formula; space group; theory; formation energy [eV/atom]
ordered Sn₀.₅Ge₀.₅O; P4/nmm; LDA; -1.43